Relaxed structures from a DFT study of an O vacancy near the interface of orthorhombic HfO2(100) on amorphous SiO2

They can include metastable forms and reference structures, such as a clean host or a free molecule. Learned potentials proposed many of the starting structures, and made any amorphous part.

A reaction's end (H2Hf50O173Si37), relaxed in HSE06:
262
Lattice="11.2608 0 0 0.0512 11.2991 0 0 0 25.829" pbc="T T T"
O 11.158 10.223 0.041
O 6.725 1.057 0.102
O 2.875 5.995 0.198
O 4.931 7.628 0.23
O 9.279 1.883 0.251
O 0.33 6.756 0.329
O 7.234 8.844 0.254
O 4.902 4.162 0.387
O 2.449 10.906 0.393
Hf 9.066 4.102 0.927
Hf 1.082 4.946 0.945
Hf 2.396 1.836 0.952
Hf 3.541 9.267 1.069
Hf 11.239 8.57 1.187
Hf 6.797 10.684 1.247
Hf 5.887 2.787 1.312
Hf 4.622 5.852 1.314
Hf 10.414 0.613 1.431
Hf 8.192 7.382 1.391
O 8.747 10.714 1.744
O 4.221 1.627 1.785
O 10.852 3.693 1.834
O 6.554 6.21 1.873
O 1.838 8.437 1.891
O 7.652 3.333 2.386
O 2.002 3.403 2.422
O 5.295 10.069 2.388
O 0.928 1.104 2.453
O 9.869 7.916 2.546
O 8.848 5.595 2.562
O 4.133 7.893 2.646
O 6.459 1.024 2.696
O 3.197 5.581 2.675
O 10.982 10.199 2.672
O 0.705 6.13 2.943
O 5.275 4.038 2.987
O 7.463 8.659 2.97
O 3.002 10.71 3.04
O 9.75 1.634 3.1
Hf 4.582 0.53 3.591
Hf 0.244 2.852 3.605
Hf 7.019 5.114 3.628
Hf 2.395 7.31 3.609
Hf 9.219 9.676 3.702
Hf 7.905 1.82 4.003
Hf 3.408 4.072 4.013
Hf 10.249 6.291 4.006
Hf 5.618 8.578 3.954
Hf 1.245 10.851 3.98
O 3.476 1.983 4.464
O 10.284 4.237 4.508
O 5.791 6.522 4.468
O 1.233 8.77 4.503
O 8.05 11.075 4.52
O 0.49 1.308 5.024
O 7.257 3.572 5.027
O 9.513 8.095 5.038
O 5.027 10.339 5.009
O 2.719 5.826 5.115
O 1.657 3.558 5.206
O 8.417 5.827 5.19
O 3.913 8.076 5.243
O 6.134 1.316 5.291
O 10.655 10.36 5.253
O 9.107 2.042 5.745
O 4.645 4.278 5.702
O 0.149 6.536 5.719
O 6.905 8.822 5.669
O 2.427 11.074 5.729
Hf 2.266 1.818 6.266
Hf 9.047 4.092 6.269
Hf 4.527 6.348 6.261
Hf 0.05 8.623 6.255
Hf 6.798 10.876 6.263
Hf 10.3 0.653 6.605
Hf 5.81 2.888 6.643
Hf 1.336 5.142 6.648
Hf 8.063 7.426 6.574
Hf 3.61 9.667 6.603
O 10.876 3.981 7.146
O 6.369 6.245 7.098
O 1.888 8.546 7.124
O 4.076 1.776 7.19
O 8.615 10.823 7.158
O 0.805 1.172 7.609
O 9.834 7.969 7.624
O 5.357 10.241 7.629
O 7.58 3.458 7.681
O 3.121 5.674 7.677
O 8.714 5.702 7.802
O 4.234 7.98 7.846
O 10.974 10.212 7.819
O 6.461 1.188 7.932
O 1.954 3.413 7.915
O 0.741 6.279 8.331
O 7.474 8.567 8.317
O 9.715 1.768 8.41
O 5.21 3.968 8.401
O 3.03 10.809 8.382
Hf 4.68 0.678 8.941
Hf 0.148 2.911 8.925
Hf 6.888 5.232 8.875
Hf 2.468 7.447 8.859
Hf 9.16 9.743 8.865
Hf 10.139 6.44 9.152
Hf 1.185 10.841 9.168
Hf 7.869 1.944 9.311
Hf 3.388 4.054 9.334
Hf 5.657 8.705 9.273
O 1.188 8.788 9.649
O 10.217 4.371 9.748
O 5.653 6.614 9.671
O 8.179 11.242 9.925
O 3.467 1.965 10.029
O 0.572 1.28 10.154
O 2.712 5.862 10.226
O 9.535 8.184 10.22
O 5.13 10.47 10.209
O 7.239 3.737 10.352
O 8.351 5.998 10.368
O 10.624 10.398 10.361
O 3.847 8.218 10.529
O 6.122 1.492 10.566
O 1.599 3.585 10.6
O 4.622 4.34 11.014
O 11.248 6.604 10.965
O 6.948 8.945 10.951
O 9.052 2.233 11.119
O 2.175 10.857 11.156
Hf 8.971 4.303 11.436
Hf 4.429 6.431 11.415
Hf 0.092 8.687 11.414
Hf 2.085 1.614 11.552
Hf 6.68 10.956 11.618
Hf 9.918 0.468 11.702
Hf 1.221 5.323 11.791
Hf 8.185 7.571 11.834
Hf 5.856 3.065 12.038
O 6.347 6.378 12.139
O 10.837 4.078 12.29
O 1.775 8.223 12.29
Hf 3.275 9.503 12.338
O 8.398 11.079 12.566
O 0.1 1.618 12.702
O 3.007 5.792 12.801
O 9.862 8.187 12.875
O 3.387 0.972 12.98
O 8.74 5.8 12.968
O 10.948 10.322 12.955
O 5.135 10.366 13.025
O 6.026 1.28 13.053
O 7.414 3.81 13.162
O 4.584 7.74 13.152
O 1.811 3.269 13.297
Si 0.134 3.069 13.442
O 4.473 3.389 13.502
O 7.259 8.264 13.544
Si 6.065 7.229 13.557
Si 4.753 0.515 13.732
O 0.797 5.804 13.751
Si 10.337 9.256 14.029
Si 7.762 5.138 14.104
O 2.711 9.812 14.246
Si 2.28 6.069 14.288
Si 3.132 3.468 14.352
H 10.597 3.471 14.59
O 6.44 5.998 14.589
H 0.63 1.846 14.848
O 0.335 8.663 14.834
O 2.881 4.838 15.153
O 2.567 7.362 15.172
Si 1.9 8.835 15.224
O 9.227 9.562 15.171
O 4.799 0.647 15.361
O 2.915 2.321 15.47
O 8.62 4.901 15.454
Si 0.052 1.553 16.14
O 0.426 11.291 16.13
O 9.693 1.703 16.295
Si 4.164 1.798 16.335
O 9.468 7.231 16.361
O 5.132 3.101 16.514
Si 9.193 8.81 16.618
Si 9.403 5.654 16.668
O 1.82 9.277 16.807
O 10.813 4.88 16.905
O 0.728 2.554 17.22
O 7.572 2.93 17.234
Si 0.578 10.188 17.295
O 7.756 9.028 17.381
O 10.423 9.408 17.51
Si 8.847 2.063 17.64
Si 6.141 3.473 17.718
O 3.735 1.353 17.84
Si 11.156 3.715 17.996
O 6.213 5.039 18.136
O 8.729 5.477 18.118
O 8.356 0.748 18.428
O 9.835 2.954 18.567
O 0.883 11.104 18.596
Si 7.081 8.824 18.862
O 5.665 2.63 19.012
Si 7.423 5.726 19.005
O 0.71 4.282 19.243
O 5.47 8.941 19.154
Si 4.317 1.787 19.305
O 7.365 7.3 19.278
O 1.27 6.828 19.676
O 7.769 9.92 19.835
Si 8.471 0.045 19.88
O 4.716 0.463 20.108
Si 0.33 10.826 20.084
O 0.522 9.252 20.241
O 3.373 2.622 20.34
Si 1.175 5.351 20.331
O 10.049 11.145 20.255
O 7.537 5.018 20.445
O 3.09 8.645 20.362
Si 1.58 8.123 20.599
Si 4.692 8.7 20.574
O 2.645 5.024 20.877
O 7.898 1.009 21.027
O 5.114 4.354 21.148
O 1.048 0.424 21.153
O 5.183 7.359 21.336
Si 3.616 3.864 21.385
O 0.212 5.408 21.641
Si 4.711 0.109 21.689
Si 6.602 4.597 21.69
O 5.062 9.836 21.668
O 1.201 7.773 22.131
Si 7.255 1.637 22.344
O 7.197 3.236 22.287
O 3.31 0.401 22.378
O 5.797 0.973 22.507
Si 1.743 0.641 22.573
O 6.498 5.736 22.837
Si 0.492 6.486 22.829
Si 5.452 6.973 22.887
O 3.428 3.627 22.984
O 1.441 2.12 23.149
O 4.074 6.641 23.644
O 10.383 6.705 23.649
O 8.122 1.353 23.696
O 6.153 8.183 23.729
O 1.264 10.864 23.669
O 1.619 6.077 23.899
Si 2.561 2.84 24.116
Si 2.814 6.899 24.659
O 3.35 1.737 24.967
O 2.637 8.43 25.139
Si 7.922 1.889 25.193
Si 10.148 6.417 25.244
Si 5.857 8.657 25.226
Si 1.148 11.057 25.248
O 1.896 3.562 25.471
O 10.635 4.769 25.498
O 7.433 3.388 25.559
O 5.183 10.079 25.605
O 0.595 1.226 25.757
O 8.601 5.879 25.795
O 9.645 7.965 25.817
